Relaxed structures from a DFT study of SiH3Cl adsorbed on Si-terminated IrSi(011) (axes b < a < c) precovered with 10.2 F per nm²

They can include metastable forms and reference structures, such as a clean host or a free molecule. Learned potentials proposed many of the starting structures, and made any amorphous part.

A slab (ClF16H3Ir48Si49), relaxed in rev-vdW-DF2 with the first 48 atoms held:
117
Lattice="13.176 0 0 -5.5698 11.9409 0 0 0 27.5" pbc="T T F"
Si 6.923 2.416 6
Si -0.296 2.818 6
Si 2.237 5.401 6
Si 8.194 5.803 6
Si -2.449 8.386 6
Si 3.507 8.788 6
Si 6.04 11.371 6
Si -1.179 11.774 6
Ir 0.398 0.6 6.788
Ir 4.62 2.107 6.788
Ir 8.888 3.585 6.788
Ir -0.066 5.092 6.788
Ir 4.201 6.571 6.788
Ir 8.423 8.078 6.788
Ir -0.485 9.556 6.788
Ir 3.737 11.063 6.788
Ir 6.696 0.194 7.05
Ir 10.963 1.672 7.05
Ir 2.009 3.179 7.05
Ir 6.277 4.657 7.05
Ir -2.677 6.164 7.05
Ir 1.59 7.643 7.05
Ir 5.812 9.15 7.05
Ir -3.096 10.628 7.05
Si 2.703 0.961 7.837
Si 8.66 1.364 7.837
Si 11.193 3.947 7.837
Si 3.973 4.349 7.837
Si 6.506 6.932 7.837
Si -0.713 7.334 7.837
Si 1.82 9.917 7.837
Si 7.777 10.319 7.837
Si 12.434 0.724 8.916
Si 5.215 1.126 8.916
Si 7.747 3.709 8.916
Si 0.528 4.111 8.916
Si 3.061 6.694 8.916
Si 9.018 7.096 8.916
Si -1.625 9.68 8.916
Si 4.331 10.082 8.916
Ir 10.131 0.415 9.704
Ir 1.222 1.894 9.704
Ir 5.444 3.401 9.704
Ir 9.712 4.879 9.704
Ir 0.758 6.386 9.704
Ir 5.025 7.864 9.704
Ir -3.929 9.371 9.704
Ir 0.339 10.849 9.704
Ir 7.464 1.492 9.847
Ir 7.146 5.909 9.818
Ir 2.437 8.922 9.848
Ir -2.272 11.881 9.843
Ir -1.365 2.979 9.906
Ir 2.824 4.538 9.898
Ir -1.875 7.424 9.943
Ir 6.59 10.395 9.868
Si 3.475 2.287 10.529
Si 9.505 2.631 10.578
Si 4.894 5.605 10.594
Si 7.349 8.168 10.646
Si 0.065 8.726 10.646
Si 2.562 11.226 10.635
Si -1.207 5.259 10.765
Si -4.59 11.584 10.806
Si 0.113 2.1 11.821
Si -3.035 8.318 11.905
Si 1.305 5.529 11.953
Si 5.929 11.078 12.114
Ir 10.847 1.485 12.311
Ir 1.706 7.83 12.304
Ir 5.636 8.734 12.322
Ir 4.46 1.361 12.394
Ir 2.184 3.241 12.382
Ir 6.286 4.597 12.39
Ir 6.816 0.148 12.55
Ir 8.411 2.904 12.596
Ir 3.747 6.101 12.564
Ir -3.113 10.605 12.585
Ir 3.601 10.573 12.597
Ir -0.51 4.159 12.668
Ir -2.741 5.93 12.674
Ir 8.053 7.416 12.742
Ir -0.782 8.919 12.733
Ir 0.246 0.192 13.024
Si -0.955 11.163 13.433
Si 6.13 2.486 13.544
Si 8.341 5.128 13.508
Si 1.344 9.897 13.539
Si 8.876 0.758 13.638
Si 2.448 1.175 13.617
Si 10.503 3.54 13.573
Si 5.861 6.588 13.619
Si 3.65 8.316 13.554
Si 8.667 9.309 14.05
Si 3.072 4.472 14.168
H -0.228 0.73 14.768
Si -1.825 6.371 14.789
F 7.411 10.02 14.8
F -1.131 7.82 15.003
F -0.941 11.29 15.04
F 6.374 2.373 15.121
F 4.185 3.837 15.124
F 8.18 5.06 15.105
F -0.588 5.381 15.125
F 1.424 9.868 15.137
F 8.972 0.781 15.234
F 2.551 1.288 15.219
F 10.569 3.41 15.179
F 2.083 5.159 15.219
F 5.87 6.642 15.217
F 3.664 8.34 15.154
F -3.656 8.823 15.318
F -2.784 6.236 16.044
Si -0.465 1.122 16.265
H -0.014 2.534 16.342
H 11.267 0.896 16.493
Cl -4.911 11.839 17.441

A slab (ClF16H3Ir48Si49), relaxed in rev-vdW-DF2 with the first 48 atoms held:
117
Lattice="13.176 0 0 -5.5698 11.9409 0 0 0 27.5" pbc="T T F"
Si 6.923 2.416 6
Si -0.296 2.818 6
Si 2.237 5.401 6
Si 8.194 5.803 6
Si -2.449 8.386 6
Si 3.507 8.788 6
Si 6.04 11.371 6
Si -1.179 11.774 6
Ir 0.398 0.6 6.788
Ir 4.62 2.107 6.788
Ir 8.888 3.585 6.788
Ir -0.066 5.092 6.788
Ir 4.201 6.571 6.788
Ir 8.423 8.078 6.788
Ir -0.485 9.556 6.788
Ir 3.737 11.063 6.788
Ir 6.696 0.194 7.05
Ir 10.963 1.672 7.05
Ir 2.009 3.179 7.05
Ir 6.277 4.657 7.05
Ir -2.677 6.164 7.05
Ir 1.59 7.643 7.05
Ir 5.812 9.15 7.05
Ir -3.096 10.628 7.05
Si 2.703 0.961 7.837
Si 8.66 1.364 7.837
Si 11.193 3.947 7.837
Si 3.973 4.349 7.837
Si 6.506 6.932 7.837
Si -0.713 7.334 7.837
Si 1.82 9.917 7.837
Si 7.777 10.319 7.837
Si 12.434 0.724 8.916
Si 5.215 1.126 8.916
Si 7.747 3.709 8.916
Si 0.528 4.111 8.916
Si 3.061 6.694 8.916
Si 9.018 7.096 8.916
Si -1.625 9.68 8.916
Si 4.331 10.082 8.916
Ir 10.131 0.415 9.704
Ir 1.222 1.894 9.704
Ir 5.444 3.401 9.704
Ir 9.712 4.879 9.704
Ir 0.758 6.386 9.704
Ir 5.025 7.864 9.704
Ir -3.929 9.371 9.704
Ir 0.339 10.849 9.704
Ir 7.476 1.507 9.841
Ir 7.136 5.905 9.823
Ir 2.461 8.919 9.839
Ir 11.798 2.952 9.866
Ir 2.813 4.537 9.882
Ir 6.596 10.41 9.858
Ir -2.274 11.884 9.857
Ir -1.856 7.471 9.975
Si 3.477 2.284 10.526
Si 9.5 2.622 10.59
Si 4.88 5.603 10.597
Si 7.315 8.191 10.583
Si 0.176 8.647 10.578
Si 2.551 11.24 10.623
Si -1.172 5.249 10.688
Si -4.592 11.595 10.835
Si 0.107 2.113 11.819
Si -3.024 8.339 11.926
Si 1.283 5.548 11.982
Si 5.889 11.179 12.039
Ir 10.157 5.761 12.286
Ir 1.596 7.867 12.348
Ir 5.649 8.824 12.306
Ir 10.824 1.57 12.351
Ir 2.163 3.275 12.358
Ir 6.185 4.595 12.438
Ir 4.45 1.512 12.47
Ir 3.686 6.143 12.541
Ir 6.79 0.244 12.56
Ir 8.411 3.01 12.622
Ir -0.557 4.172 12.607
Ir -0.824 9.256 12.646
Ir 3.583 10.652 12.587
Ir 8.023 7.456 12.666
Ir -3.159 10.684 12.669
Ir 0.182 0.225 13.052
Si 8.188 5.22 13.531
Si 3.628 8.374 13.473
Si 1.375 10.02 13.518
Si 8.859 0.845 13.634
Si 2.377 1.238 13.63
Si 6.193 2.518 13.628
Si 10.515 3.655 13.595
Si 5.812 6.661 13.586
Si -1.013 11.396 13.58
Si 8.556 9.337 14.024
Si 3.064 4.497 14.147
F -1.946 6.76 14.571
Si -0.853 7.951 14.588
H -0.183 0.822 14.783
F 7.273 10.009 14.774
F 0.504 7.177 14.936
F 4.202 3.915 15.11
F 8.243 5.262 15.134
F 3.64 8.421 15.078
F 1.41 9.982 15.122
F 8.947 0.861 15.233
F 2.447 1.41 15.229
F 6.409 2.425 15.208
F 10.584 3.702 15.197
F 2 5.034 15.212
F 5.825 6.728 15.185
F -0.951 11.525 15.175
F -3.81 8.794 15.297
F -1.172 8.808 15.881
H 5.632 11.854 16.193
Si 12.459 0.689 16.254
H -0.864 2.107 16.662
Cl -4.873 11.685 17.373

A slab (ClF16H3Ir48Si49), relaxed in rev-vdW-DF2 with the first 48 atoms held:
117
Lattice="13.176 0 0 -5.5698 11.9409 0 0 0 27.5" pbc="T T F"
Si 6.923 2.416 6
Si -0.296 2.818 6
Si 2.237 5.401 6
Si 8.194 5.803 6
Si -2.449 8.386 6
Si 3.507 8.788 6
Si 6.04 11.371 6
Si -1.179 11.774 6
Ir 0.398 0.6 6.788
Ir 4.62 2.107 6.788
Ir 8.888 3.585 6.788
Ir -0.066 5.092 6.788
Ir 4.201 6.571 6.788
Ir 8.423 8.078 6.788
Ir -0.485 9.556 6.788
Ir 3.737 11.063 6.788
Ir 6.696 0.194 7.05
Ir 10.963 1.672 7.05
Ir 2.009 3.179 7.05
Ir 6.277 4.657 7.05
Ir -2.677 6.164 7.05
Ir 1.59 7.643 7.05
Ir 5.812 9.15 7.05
Ir -3.096 10.628 7.05
Si 2.703 0.961 7.837
Si 8.66 1.364 7.837
Si 11.193 3.947 7.837
Si 3.973 4.349 7.837
Si 6.506 6.932 7.837
Si -0.713 7.334 7.837
Si 1.82 9.917 7.837
Si 7.777 10.319 7.837
Si 12.434 0.724 8.916
Si 5.215 1.126 8.916
Si 7.747 3.709 8.916
Si 0.528 4.111 8.916
Si 3.061 6.694 8.916
Si 9.018 7.096 8.916
Si -1.625 9.68 8.916
Si 4.331 10.082 8.916
Ir 10.131 0.415 9.704
Ir 1.222 1.894 9.704
Ir 5.444 3.401 9.704
Ir 9.712 4.879 9.704
Ir 0.758 6.386 9.704
Ir 5.025 7.864 9.704
Ir -3.929 9.371 9.704
Ir 0.339 10.849 9.704
Ir 7.476 1.507 9.84
Ir 7.137 5.905 9.823
Ir 2.461 8.919 9.839
Ir 11.797 2.952 9.864
Ir 2.813 4.537 9.884
Ir 6.596 10.409 9.859
Ir -2.274 11.884 9.856
Ir -1.856 7.47 9.975
Si 3.477 2.285 10.526
Si 9.498 2.623 10.591
Si 4.882 5.603 10.599
Si 7.316 8.19 10.586
Si 0.176 8.646 10.579
Si 2.551 11.24 10.62
Si -1.172 5.249 10.689
Si -4.593 11.595 10.832
Si 0.107 2.118 11.816
Si -3.022 8.338 11.93
Si 1.285 5.548 11.98
Si 5.887 11.177 12.044
Ir 10.827 1.574 12.347
Ir 10.16 5.767 12.287
Ir 1.598 7.866 12.349
Ir 5.647 8.82 12.308
Ir 2.164 3.273 12.361
Ir 6.187 4.59 12.438
Ir 4.455 1.513 12.467
Ir 3.687 6.141 12.543
Ir 6.792 0.24 12.559
Ir 8.414 3.004 12.629
Ir -0.555 4.175 12.61
Ir -0.825 9.254 12.648
Ir 3.581 10.641 12.581
Ir 8.023 7.465 12.674
Ir -3.159 10.687 12.666
Ir 0.18 0.229 13.045
Si 8.191 5.221 13.524
Si 3.628 8.368 13.48
Si 1.374 10.018 13.52
Si 8.867 0.831 13.632
Si 2.381 1.229 13.623
Si 6.197 2.514 13.631
Si 10.516 3.658 13.594
Si 5.814 6.656 13.588
Si -1.012 11.395 13.578
Si 8.551 9.353 14.031
Si 3.065 4.494 14.149
F -1.951 6.763 14.58
Si -0.855 7.951 14.592
H -0.321 0.769 14.772
F 7.281 10.043 14.78
F 0.5 7.172 14.94
F 4.202 3.91 15.112
F 8.25 5.261 15.128
F 3.639 8.414 15.084
F 1.411 9.98 15.123
F 8.959 0.833 15.23
F 2.449 1.394 15.225
F 6.412 2.419 15.211
F 10.601 3.69 15.197
F 2 5.027 15.215
F 5.827 6.721 15.187
F -0.947 11.525 15.173
F -3.813 8.804 15.3
F -1.17 8.811 15.884
Si -0.508 1.153 16.279
H -0.029 2.555 16.355
H 11.224 0.96 16.538
Cl -4.956 11.835 17.419

A slab (ClF16H3Ir48Si49), relaxed in rev-vdW-DF2 with the first 48 atoms held:
117
Lattice="13.176 0 0 -5.5698 11.9409 0 0 0 27.5" pbc="T T F"
Si 6.923 2.416 6
Si -0.296 2.818 6
Si 2.237 5.401 6
Si 8.194 5.803 6
Si -2.449 8.386 6
Si 3.507 8.788 6
Si 6.04 11.371 6
Si -1.179 11.774 6
Ir 0.398 0.6 6.788
Ir 4.62 2.107 6.788
Ir 8.888 3.585 6.788
Ir -0.066 5.092 6.788
Ir 4.201 6.571 6.788
Ir 8.423 8.078 6.788
Ir -0.485 9.556 6.788
Ir 3.737 11.063 6.788
Ir 6.696 0.194 7.05
Ir 10.963 1.672 7.05
Ir 2.009 3.179 7.05
Ir 6.277 4.657 7.05
Ir -2.677 6.164 7.05
Ir 1.59 7.643 7.05
Ir 5.812 9.15 7.05
Ir -3.096 10.628 7.05
Si 2.703 0.961 7.837
Si 8.66 1.364 7.837
Si 11.193 3.947 7.837
Si 3.973 4.349 7.837
Si 6.506 6.932 7.837
Si -0.713 7.334 7.837
Si 1.82 9.917 7.837
Si 7.777 10.319 7.837
Si 12.434 0.724 8.916
Si 5.215 1.126 8.916
Si 7.747 3.709 8.916
Si 0.528 4.111 8.916
Si 3.061 6.694 8.916
Si 9.018 7.096 8.916
Si -1.625 9.68 8.916
Si 4.331 10.082 8.916
Ir 10.131 0.415 9.704
Ir 1.222 1.894 9.704
Ir 5.444 3.401 9.704
Ir 9.712 4.879 9.704
Ir 0.758 6.386 9.704
Ir 5.025 7.864 9.704
Ir -3.929 9.371 9.704
Ir 0.339 10.849 9.704
Ir 7.471 1.495 9.844
Ir 7.124 5.907 9.833
Ir 2.422 8.894 9.842
Ir -2.247 11.884 9.834
Ir -1.373 2.971 9.914
Ir 2.819 4.525 9.917
Ir -1.874 7.442 9.957
Ir 6.629 10.457 10.02
Si 3.514 2.272 10.539
Si 9.463 2.65 10.585
Si 4.882 5.599 10.65
Si 7.305 8.2 10.643
Si 2.56 11.225 10.611
Si -1.177 5.271 10.7
Si 0.14 8.687 10.688
Si -4.498 11.588 10.662
Si 0.03 1.919 11.849
Si 1.275 5.357 11.881
Si -3.142 8.113 11.921
Si 5.225 11.125 11.955
Ir 10.78 1.588 12.302
Ir 2.079 3.062 12.335
Ir 10.057 5.633 12.286
Ir 5.449 8.589 12.319
Ir 6.114 4.408 12.44
Ir 6.67 0.048 12.487
Ir 4.345 1.352 12.487
Ir -3.313 10.493 12.505
Ir 8.346 2.84 12.635
Ir -0.654 4.04 12.569
Ir 3.611 5.883 12.62
Ir -0.986 8.921 12.649
Ir 3.213 10.099 12.559
Ir 7.918 7.268 12.676
Ir 1.397 7.595 12.677
Ir 7.426 11.711 12.667
Si 8.853 0.497 13.414
Si 2.157 0.9 13.439
Si -1.213 11.128 13.433
Si 6.195 2.233 13.608
Si 10.408 3.558 13.623
Si 8.111 5.023 13.556
Si 5.745 6.482 13.608
Si 1.076 9.882 13.637
Si 3.502 7.989 13.689
Si 8.543 9.135 14.012
Si 3.081 4.131 14.154
H 12.883 0.258 14.405
F -0.348 5.381 14.548
Si 0.212 6.936 14.599
F 7.223 9.72 14.769
F 8.973 0.482 15.019
F 2.038 1.042 15.038
F -1.156 7.669 15.041
F -1.214 11.271 15.04
F 4.23 3.52 15.088
F 6.438 2.125 15.185
F 10.518 3.639 15.218
F 8.147 5.076 15.159
F 5.776 6.524 15.211
F 1.139 9.904 15.239
F 2.077 4.658 15.283
F 3.619 8.19 15.27
F -3.74 8.69 15.264
Si 12.229 0.317 15.877
F 1.08 7.009 15.924
H 5.442 11.428 15.855
H 12.043 1.779 16.025
Cl -5.164 11.559 17.221

A slab (ClF16H3Ir48Si49), relaxed in rev-vdW-DF2 with the first 48 atoms held:
117
Lattice="13.176 0 0 -5.5698 11.9409 0 0 0 27.5" pbc="T T F"
Si 6.923 2.416 6
Si -0.296 2.818 6
Si 2.237 5.401 6
Si 8.194 5.803 6
Si -2.449 8.386 6
Si 3.507 8.788 6
Si 6.04 11.371 6
Si -1.179 11.774 6
Ir 0.398 0.6 6.788
Ir 4.62 2.107 6.788
Ir 8.888 3.585 6.788
Ir -0.066 5.092 6.788
Ir 4.201 6.571 6.788
Ir 8.423 8.078 6.788
Ir -0.485 9.556 6.788
Ir 3.737 11.063 6.788
Ir 6.696 0.194 7.05
Ir 10.963 1.672 7.05
Ir 2.009 3.179 7.05
Ir 6.277 4.657 7.05
Ir -2.677 6.164 7.05
Ir 1.59 7.643 7.05
Ir 5.812 9.15 7.05
Ir -3.096 10.628 7.05
Si 2.703 0.961 7.837
Si 8.66 1.364 7.837
Si 11.193 3.947 7.837
Si 3.973 4.349 7.837
Si 6.506 6.932 7.837
Si -0.713 7.334 7.837
Si 1.82 9.917 7.837
Si 7.777 10.319 7.837
Si 12.434 0.724 8.916
Si 5.215 1.126 8.916
Si 7.747 3.709 8.916
Si 0.528 4.111 8.916
Si 3.061 6.694 8.916
Si 9.018 7.096 8.916
Si -1.625 9.68 8.916
Si 4.331 10.082 8.916
Ir 10.131 0.415 9.704
Ir 1.222 1.894 9.704
Ir 5.444 3.401 9.704
Ir 9.712 4.879 9.704
Ir 0.758 6.386 9.704
Ir 5.025 7.864 9.704
Ir -3.929 9.371 9.704
Ir 0.339 10.849 9.704
Ir 7.518 1.486 9.915
Ir 11.787 2.953 9.929
Ir 2.808 4.481 9.871
Ir 7.104 5.929 9.949
Ir -1.874 7.467 9.899
Ir 2.427 8.928 9.907
Ir 6.609 10.434 9.87
Ir -2.271 11.937 9.989
Si 3.505 2.31 10.66
Si 9.485 2.664 10.735
Si -1.176 5.252 10.671
Si 4.795 5.64 10.735
Si 7.309 8.259 10.685
Si 0.149 8.576 10.726
Si -4.593 11.598 10.711
Si 2.692 11.163 10.798
Si 5.965 2.439 11.833
Si -0.913 10.897 11.841
Si 5.219 11.34 11.817
Si -0.022 2.032 11.875
Si 8.523 4.873 11.885
Si 1.529 5.455 11.861
Si 3.875 8.092 11.919
Si -3.342 8.347 11.943
Ir 1.986 3.106 12.33
Ir -2.66 6.082 12.344
Ir 6.659 0.062 12.39
Ir 5.932 9.091 12.445
Ir 10.834 1.752 12.536
Ir 4.07 1.152 12.577
Ir 6.163 4.694 12.645
Ir 7.912 7.074 12.571
Ir 1.537 7.782 12.577
Ir -3.2 10.618 12.598
Ir 8.196 2.727 12.653
Ir -0.504 4.38 12.729
Ir 3.749 5.914 12.748
Ir -1.007 8.766 12.705
Ir 7.514 11.799 12.715
Ir 3.312 10.316 12.98
Si 1.813 1.018 13.597
Si 5.735 6.979 13.648
Si 0.93 9.887 13.643
Si 0.207 6.297 14.012
F 7.139 1.139 14.071
Si 9.973 0.239 14.167
Si 11.09 3.365 14.236
F 4.707 2.311 14.613
Si 5.372 3.831 14.673
H 3.648 9.647 14.736
Si -3.483 9.928 14.826
F 9.811 4.113 14.865
F -0.98 6.989 14.889
F 5.711 11.521 14.893
F -3.517 8.332 15.047
F 1.838 1.2 15.188
F 1.185 5.778 15.186
F 0.721 10.07 15.229
F 4.127 4.622 15.32
F 5.712 7.046 15.254
F 9.209 0.774 15.468
F -1.248 2.934 15.529
F 8.306 10.407 15.471
F 6.457 3.698 15.828
F -2.325 10.451 15.791
H 2.838 7.977 16.282
Si 3.432 9.337 16.295
H 2.597 10.425 16.836
Cl 5.261 9.381 17.18

A slab (ClF16H3Ir48Si49), relaxed in rev-vdW-DF2 with the first 48 atoms held:
117
Lattice="13.176 0 0 -5.5698 11.9409 0 0 0 27.5" pbc="T T F"
Si 6.924 2.416 6
Si -0.296 2.818 6
Si 2.237 5.401 6
Si 8.194 5.803 6
Si -2.449 8.386 6
Si 3.507 8.788 6
Si 6.04 11.371 6
Si -1.179 11.774 6
Ir 0.398 0.6 6.788
Ir 4.62 2.107 6.788
Ir 8.888 3.585 6.788
Ir -0.066 5.092 6.788
Ir 4.201 6.57 6.788
Ir 8.423 8.078 6.788
Ir -0.485 9.556 6.788
Ir 3.737 11.063 6.788
Ir 6.696 0.194 7.05
Ir 10.963 1.672 7.05
Ir 2.009 3.179 7.05
Ir 6.277 4.657 7.05
Ir -2.677 6.164 7.05
Ir 1.59 7.643 7.05
Ir 5.812 9.15 7.05
Ir -3.096 10.628 7.05
Si 2.703 0.962 7.837
Si 8.66 1.364 7.837
Si 11.193 3.947 7.837
Si 3.973 4.349 7.837
Si 6.506 6.932 7.837
Si -0.713 7.334 7.837
Si 1.82 9.917 7.837
Si 7.776 10.319 7.837
Si 12.434 0.724 8.916
Si 5.214 1.126 8.916
Si 7.748 3.709 8.916
Si 0.528 4.111 8.916
Si 3.061 6.694 8.916
Si 9.018 7.096 8.916
Si -1.625 9.68 8.916
Si 4.331 10.082 8.916
Ir 10.131 0.415 9.704
Ir 1.222 1.894 9.704
Ir 5.444 3.401 9.704
Ir 9.712 4.879 9.704
Ir 0.758 6.386 9.704
Ir 5.025 7.864 9.704
Ir -3.929 9.371 9.704
Ir 0.339 10.849 9.704
Ir 7.508 1.499 9.895
Ir 11.773 2.934 9.911
Ir 7.128 5.949 9.904
Ir -1.868 7.442 9.872
Ir 2.391 8.903 9.938
Ir -2.24 11.919 9.91
Ir 2.845 4.513 10.015
Ir 6.654 10.485 10.012
Si 3.526 2.276 10.72
Si 9.47 2.661 10.739
Si -1.18 5.232 10.703
Si 4.874 5.637 10.696
Si 7.332 8.244 10.713
Si 2.601 11.216 10.67
Si -4.474 11.591 10.72
Si 0.051 8.649 10.794
Si -0.105 1.97 11.839
Si 3.703 7.936 11.844
Si -3.106 8.469 11.836
Si 6.179 2.455 11.863
Si 8.529 5.085 11.886
Si 1.332 5.259 11.861
Si -0.811 11.079 11.917
Si 5.166 11.232 11.86
Ir 6.775 0.195 12.383
Ir 1.917 2.917 12.443
Ir -2.634 6.171 12.364
Ir 10.756 1.638 12.498
Ir 6.181 4.842 12.54
Ir 5.743 8.864 12.456
Ir 3.539 5.729 12.582
Ir 1.354 7.618 12.565
Ir -3.17 10.918 12.626
Ir 7.35 11.701 12.585
Ir 4.212 1.414 12.73
Ir -0.672 4.208 12.741
Ir 8.056 7.425 12.711
Ir 3.187 10.2 12.704
Ir 8.433 2.948 12.778
Ir -1.033 8.979 12.815
Si 5.912 6.796 13.943
Si 9.476 0.188 14.015
Si 1.999 0.963 13.978
Si 4.953 3.354 14.026
Si 10.406 3.745 14.007
Si 0.112 6.119 14.038
Si 8.766 9.363 14.017
Si 1.7 9.159 14.319
F 9.954 5.269 14.547
F 4.339 6.662 14.543
F 0.422 0.758 14.553
F 8.258 0.883 14.849
F 3.716 3.995 14.857
F -1.015 6.944 14.873
F 7.529 9.987 14.857
F 0.486 9.976 15
F 5.917 2.816 15.194
F 1.057 5.559 15.211
F -3.443 8.797 15.171
F 4.891 11.668 15.197
F 2.717 1.039 15.413
F 10.683 3.094 15.447
F 6.672 6.767 15.362
F 2.497 8.643 15.605
H 5.227 9.062 15.767
Si 5.079 8.976 17.248
H 4.582 7.63 17.632
H 4.174 10.051 17.732
Cl 6.946 9.256 18.088

A slab (ClF16H3Ir48Si49), relaxed in rev-vdW-DF2 with the first 48 atoms held:
117
Lattice="13.176 0 0 -5.5698 11.9409 0 0 0 27.5" pbc="T T F"
Si 6.923 2.416 6
Si -0.296 2.818 6
Si 2.237 5.401 6
Si 8.194 5.803 6
Si -2.449 8.386 6
Si 3.507 8.788 6
Si 6.04 11.371 6
Si -1.179 11.774 6
Ir 0.398 0.6 6.788
Ir 4.62 2.107 6.788
Ir 8.888 3.585 6.788
Ir -0.066 5.092 6.788
Ir 4.201 6.571 6.788
Ir 8.423 8.078 6.788
Ir -0.485 9.556 6.788
Ir 3.737 11.063 6.788
Ir 6.696 0.194 7.05
Ir 10.963 1.672 7.05
Ir 2.009 3.179 7.05
Ir 6.277 4.657 7.05
Ir -2.677 6.164 7.05
Ir 1.59 7.643 7.05
Ir 5.812 9.15 7.05
Ir -3.096 10.628 7.05
Si 2.703 0.961 7.837
Si 8.66 1.364 7.837
Si 11.193 3.947 7.837
Si 3.973 4.349 7.837
Si 6.506 6.932 7.837
Si -0.713 7.334 7.837
Si 1.82 9.917 7.837
Si 7.777 10.319 7.837
Si 12.434 0.724 8.916
Si 5.215 1.126 8.916
Si 7.747 3.709 8.916
Si 0.528 4.111 8.916
Si 3.061 6.694 8.916
Si 9.018 7.096 8.916
Si -1.625 9.68 8.916
Si 4.331 10.082 8.916
Ir 10.131 0.415 9.704
Ir 1.222 1.894 9.704
Ir 5.444 3.401 9.704
Ir 9.712 4.879 9.704
Ir 0.758 6.386 9.704
Ir 5.025 7.864 9.704
Ir -3.929 9.371 9.704
Ir 0.339 10.849 9.704
Ir 7.477 1.471 9.845
Ir 11.801 2.936 9.88
Ir 2.804 4.475 9.862
Ir -1.883 7.449 9.912
Ir 2.406 8.912 9.875
Ir 6.651 10.497 9.941
Ir 7.117 5.926 9.975
Ir -2.281 11.901 9.958
Si 3.595 2.269 10.649
Si 9.508 2.636 10.606
Si -1.197 5.241 10.668
Si 4.816 5.569 10.685
Si 7.324 8.265 10.654
Si 0.098 8.616 10.686
Si 2.624 11.196 10.716
Si -4.553 11.636 10.8
Si -0.001 1.932 11.893
Si 8.518 4.813 11.894
Si 1.283 5.415 11.875
Si 3.794 8.021 11.877
Si -3.397 8.318 11.865
Si -0.989 10.991 11.923
Si 5.141 11.381 11.885
Ir 2.029 3.163 12.279
Ir 10.731 1.737 12.418
Ir 1.498 7.757 12.449
Ir 5.814 8.977 12.357
Ir 6.617 0.122 12.464
Ir 8.07 2.58 12.478
Ir 6.048 4.447 12.517
Ir -2.682 6.094 12.531
Ir 7.865 7.008 12.532
Ir -3.249 10.523 12.522
Ir -0.576 4.252 12.62
Ir 3.563 5.758 12.621
Ir 4.08 1.351 12.686
Ir -1.085 8.678 12.69
Ir 3.187 10.268 12.795
Ir 7.359 11.75 12.793
Si 5.626 6.719 13.477
Si 8.945 0.601 13.6
Si -0.414 6.475 13.562
Si 0.827 9.917 13.562
Si 6.053 2.169 13.652
Si 3.942 3.596 13.667
F 6.584 9.93 14.021
Si 9.918 5.396 14.72
F 8.64 8.275 14.681
Si -3.613 9.637 14.67
Si 0.149 0.988 14.812
F -0.318 2.542 14.833
F 10.403 3.897 15.033
F 8.332 5.349 15.011
F -0.081 6.432 15.134
F 5.645 6.87 15.078
F 9.031 0.678 15.197
H 2.786 6.761 15.224
F 0.683 10.056 15.155
F 1.679 1.119 15.251
F 6.198 2.16 15.252
F 3.787 3.765 15.255
F -2.225 9.105 15.301
Cl 3.807 9.48 15.397
F -4.266 10.483 15.849
F -2.687 6.285 15.91
F 12.456 0.343 15.974
Si 2.933 7.775 16.31
H 1.626 8.2 16.859
H 3.91 7.365 17.345
